| Crystal | Symmetry | Case | Method | Remark | Result |
|---|---|---|---|---|---|
| Nb | - | vacancy-mediated Al diffusion on the Nb sublattice, path: the lowest for long-range travel | PBEsol | a rival form or path lies close; an unconfirmed saddle; this method missed its lab check | migration volume (positive if pressure raises the barrier) 1.5 Å³ |
| amorphous indium gallium zinc oxide with an atomic ratio of In:Ga:Zn = 1:1:2 | - | O atom (neighbours Zn at 1.94 Å (which has 4 O), Zn at 1.97 Å (4 O), In at 2.17 Å (6 O)), defect-free, melt-quenched sample 1, broadened by 1 eV, energy scale aligned to the experimental peak of ZnO | LAK with a full core hole on r²SCAN geometries | such values missed their lab check; a learned potential made the glass | onset of the O K-edge absorption (where the cross-section reaches 0.25 Mb) 531.31 eV; centroid of the O K-edge absorption (over 528 to 548 eV) 538.12 eV; peak energy of the O K-edge absorption (1st of 3 peaks) 533.7 eV; peak energy of the O K-edge absorption (2nd of 3 peaks) 537.9 eV; peak energy of the O K-edge absorption (3rd of 3 peaks) 544.9 eV |
| gaseous ZrI⁺ | - | triplet, cation of: zirconium monoiodide | PBE0-D3(BJ)//ωB97X-D3(BJ) | the singlet is spin-contaminated, so the true gap is probably about twice this | electronic energy of the singlet relative to the triplet 0.21 eV |
| the Σ59 (553)[1-10] symmetric tilt grain boundary in rock-salt TiC | - | - | r2SCAN | not checked against measurements | work of separation 5.12 J/m² |
| AlMe2Cl adsorbed on Si(100)-(2×1), with one NH2 and one H on each dimer, and every NH2 on the same side of the row | - | molecular adsorption, coverage 0.85 nm⁻² | CCSD(T)-corrected RPA+rSE//r²SCAN+rVV10 | not checked against measurements; counts from the monomer, though the vapour can be largely dimers | adsorption energy (negative if bound) -1.60 eV |
| Ni(C9H6NO)(H2O)4⁺ (aq) | - | octahedral, triplet, ligand bound by 1 phenolic O and 1 ring N; ligand, in any protonation state: 8-hydroxyquinolinate | ωB97M-V/SMD//B3LYP-D4 with no outer waters | - | intrinsic atomic orbital charge on Ni 1.37 e; intrinsic atomic orbital charge on the 8-hydroxyquinolinate ligand -0.71 e; mean intrinsic atomic orbital charge per water ligand 0.09 e; intrinsic atomic orbital charge on the most positive H 0.433 e; spin population on Ni 1.75 |
| gaseous MnI3 | - | name: manganese triiodide | PBE0-D3(BJ)//ωB97X-D3(BJ) | not checked against measurements; lacks the spin-orbit correction | vertical ionization energy 8.97 eV |
| gaseous dibromosilane (SiH2Br2) | - | Br atom (bonded to Si; one of 2 alike), gas phase, single molecule | HSE06 ΔSCF on r²SCAN+rVV10 geometries | - | core-level Br 3d5/2 binding energy (from the vacuum level, calibrated to one measured line) 76.45 eV; core-level Br 3d5/2 binding-energy shift (relative to Br bonded to H in gaseous HBr) -0.91 eV |
| clean copper (100) surface | - | ordered monolayer of the thiol C12H10S (R-SH → RS* + ½ H2, R = biphenyl-4-yl) | rev-vdW-DF2 | not checked against measurements; without the metal adatoms that real thiolates bind; a small difference, which magnifies errors | reaction energy per added molecule (on going from 3.94 to 4.51 per nm², negative if favourable) -2.0 eV; reaction energy per added molecule (on going from 4.51 to 5.26 per nm², negative if favourable) -0.9 eV |
| 3C-SiC | - | point defect Ca(Si), 300 K, defect conc. 1E20/cm3, q = +1, 3 unpaired e⁻, relaxation-time approx., excl. free-carrier scattering | PBEsol (partly with r²SCAN force constants) + T-matrix and Boltzmann transport | the same calculation in r2SCAN missed its lab check on dopants that give free carriers; the defect's scattering is probably a little low; leaves out scattering by the defect's spin or reorientation; may not be converged in the phonon mesh; from a small supercell, whose images affect the defect strongly | phonon frequency (below which 50% of the heat is carried) 2.8 THz; phonon mean free path (below which 50% of the heat is carried) 340 nm |
| the gas-phase ion-pair formation e⁻ + TiMeCl2 → TiMeCl⁺ + Cl⁻ + e⁻ | - | - | r²SCAN-D4//ωB97X-D3(BJ) | not checked against measurements | thermochemical threshold energy at 0 K 8.61 eV |
| TeI⁻ formation by electron attachment to gas-phase TeI2 with loss of a neutral iodine atom | - | - | B2GP-PLYP-D3(BJ)//ωB97X-D3(BJ) | not checked against measurements | thermochemical threshold energy at 0 K -0.78 eV |
| gas-phase dissociative ionization e⁻ + Ta(vinyl)F4 → TaF4 + C2H3⁺ + 2 e⁻ | - | - | B2GP-PLYP-D3(BJ)//ωB97X-D3(BJ) | not checked against measurements | thermochemical threshold energy at 0 K 12.05 eV |
| free-standing (011) slab of polar orthorhombic (Pca21) ZrO2 with 8 cation layers | - | polar axis along c, 3 O replaced by NH on each surface per 38 Å² cell | r²SCAN+rVV10 | not checked against measurements; it may have no barrier to the lower form; only metastable | mean bond length in cation layer 7 (counted from the polarization's positive face) 2.173 Å; mean bond length in cation layer 8 (counted from the polarization's positive face) 2.152 Å |
| pristine W(110) | - | SiH3(NSi2H6) adsorbed on a full inhibitor layer of aniline (bound by aniline → C6H6N* + ½ H2; 2.0 per nm²), less one molecule per cell,, 1.48 nm² surface unit cell, gas-phase pressure of 10 Pa | transition-state theory on rev-vdW-DF2//r²SCAN+rVV10 | not checked against measurements; with estimated vibrations | log10 of the equilibrium fractional coverage by the intact molecule, ignoring reactions (250 °C) 0.0 |
| reaction cyclo[CH(SiCl)CHCHCHCH]* → cyclo[CH(Si)CHCHCHCH]* + Cl* on Ni/Si-terminated NiSi(010) (axes b < a < c) | - | - | harmonic transition-state theory on optB88-vdW//rev-vdW-DF2 | the same calculation in rev-vdW-DF2 missed its lab check on barriers | log10 of the forward rate constant in s⁻¹ (200 °C) 7.8; log10 of the forward rate constant in s⁻¹ (300 °C) 8.6; log10 of the forward rate constant in s⁻¹ (400 °C) 9.2 |
| antipolar orthorhombic (Pbca) HfO2 with Sc on 6.25% of cation sites, compensating vacancies on 1.56% and uncompensated vacancies on 1.56% of O sites | - | unstressed, disorder represented by a single Hf30Sc2O62 quasirandom cell | r²SCAN+rVV10 | not checked against measurements | energy relative to the polar Pca21 phase -14.0 meV per formula unit |
| TiAl | #123 | point defect B(i), P_B2H6 = P_H2 = 1 bar, solid solution only, compounds not considered | RPBE on rescaled r²SCAN geometries | not checked against measurements; run without spin, though r2SCAN would give the crystal moments; beyond the dilute limit, so only a formal value | log10 of the solubility in B atoms per host atom (100 °C) 4.4; log10 of the solubility in B atoms per host atom (400 °C) 4.5; log10 of the solubility in B atoms per host atom (800 °C) 4.7 |
| encounter complex for gas-phase conversion of RhCl(CO)2 and BH3 into RhH(CO)2 and BH2Cl by ligand exchange | - | in the singlet electronic state | r²SCAN-D4//ωB97X-D3(BJ) | not checked against measurements | enthalpy at 298 K relative to the separated reactants -94.0 kJ/mol |
| anatase TiO2 co-doped with 2 Al and 1 Mo on Ti sites per 16 formula units | - | most stable ordering identified (P-4m2), optimized at zero stress | PBEsol | not checked against measurements | lowest zone-center optical phonon (48-atom cell, no LO-TO splitting) 72 cm-1; highest zone-center optical phonon (48-atom cell, no LO-TO splitting) 823 cm-1 |
| amorphous Ga-Zn-O with Ga:Zn = 5:1 | - | 14 O atoms (those within 4 Å of the defect) at an O vacancy holding one H (charge -1; as H on metal; the missing O was bonded to 3 Ga; nearest metals Ga at 1.5 Å, Ga at 1.7 Å, Ga at 1.9 Å, Ga at 3.3 Å and Ga at 3.5 Å) | r2SCAN | not checked against measurements; a learned potential made the glass; metals trap two of the electrons, and in HSE06 such forms are almost never as stable as charge +1; without the cell's charged background, about 0.2 eV higher per unit of positive charge | mean initial-state O 1s binding-energy shift (relative to the same atoms without the defect) -0.21 eV |
| (Zn, Ti)-codoped w-AlN with Zn on 8.33% and Ti on 8.33% of cation sites | - | (0001)-oriented film at +1% biaxial strain, single Al40Zn4Ti4N48 special quasirandom structure | LDA | not checked against measurements | static permittivity perpendicular to c (at fixed strain) 9.30; static permittivity along c (at fixed strain) 12.51 |
| gas-phase reaction ZrF4(AsH3) → ZrF4 + AsH3 | - | - | CCSD(T)//PBE0-D3(BJ) | not checked against measurements | bond dissociation enthalpy at 298 K 29.0 kJ/mol |
| the reaction CH3CH2OH* + Cl* → CH3CH2O* + HCl* on Co(0001) | - | - | harmonic transition-state theory on r²SCAN+rVV10//rev-vdW-DF2 | the same calculation in rev-vdW-DF2 missed its lab check on barriers | log10 of the forward rate constant in s⁻¹ (200 °C, per site at unit coverages) 2.0; log10 of the forward rate constant in s⁻¹ (300 °C, per site at unit coverages) 3.9; log10 of the forward rate constant in s⁻¹ (400 °C, per site at unit coverages) 5.2; log10 of the backward rate constant in s⁻¹ (300 °C, per site at unit coverages) 10.8 |
| Ir(CO)2* fragmentation step giving Ir(CO)* + CO* on an Ir(211) slab | - | - | r²SCAN+rVV10//rev-vdW-DF2 | this method puts whole depositions too far uphill | reaction energy (each species adsorbed separately) -0.41 eV |
| an O vacancy near the interface of amorphous Al2O3 on amorphous InGa3Zn2O8 | - | 6.3 Å into the amorphous InGa3Zn2O8 from interface 1, at a site bonded to 1 Ga + 2 In + 1 Zn, Fermi level at the VBM of amorphous InGa3Zn2O8, against O2 molecules | r2SCAN | one site in one model; not checked against measurements | formation energy (charge 0) 3.49 eV |
| GaN | - | (Si(Ga) + V(Ga)) complex, charge 0, spin 1, about C1 symmetry, nucleus: N with 3 Ga at 1.92 to 1.93 Å, with the most spin | HSE06 | the ground state is unsure | principal ¹⁴N hyperfine value (smallest in size) -0.91 MHz; principal ¹⁴N hyperfine value (middle in size) -1.06 MHz; principal ¹⁴N hyperfine value (largest in size) 56.7 MHz; core-polarization part of the isotropic ¹⁴N hyperfine coupling -19.6 MHz |
| Nb2N | #162 | Ni diffusion via vacancies, substitutional on the Nb site, paired with V_Nb | r2SCAN | - | Bader charge of Ni (at the transition state) -0.03 e; magnetic moment of Ni (at the transition state) 0.0 μB; relaxation volume (at the transition state) -6.4 Å³; shortest Ni-N distance (at the transition state) 1.96 Å |
| SiClI3 adsorbed on Si-terminated TaSi2(10-12) | - | - | detailed balance with unit sticking on r²SCAN+rVV10//rev-vdW-DF2 | the same calculation in rev-vdW-DF2 missed its lab check on binding energies | log10 of the desorption rate constant in s⁻¹ (200 °C) 10.5; log10 of the desorption rate constant in s⁻¹ (300 °C) 11.6; log10 of the desorption rate constant in s⁻¹ (400 °C) 12.4 |
| tetragonal-phase HfO2 with space group P42/nmc | - | coherent with the (111) plane of the polar phase at -3% biaxial strain, in its own most stable orientation | r2SCAN | not checked against measurements; the tetragonal cell is distorted, and is tetragonal only on average | mean optical permittivity 4.47 |
| polar o-Hf0.5Zr0.5O2 with 18.8% of the cations replaced by Dy and 4.69% of the O sites left vacant as compensation | - | unstressed, disorder represented by a single Hf13Zr13Dy6O61 quasirandom cell | r²SCAN+rVV10 | the polar phase is strongly distorted; a more distorted form of the stress-free polar phase is lower | effective coordination number of Dy 6.7; mean bond length of Dy 2.293 Å; effective coordination number of Hf 6.5; mean bond length of Hf 2.124 Å; effective coordination number of Zr 6.3; mean bond length of Zr 2.137 Å |
| polar o-HfO2 co-doped with cation-site Ta (12.5%) and anion-site N (6.25%) | - | unstressed, disorder represented by a single Hf28Ta4O60N4 quasirandom cell | HSE06 | not checked against measurements | computed band gap (counting any defect levels) 4.5 eV |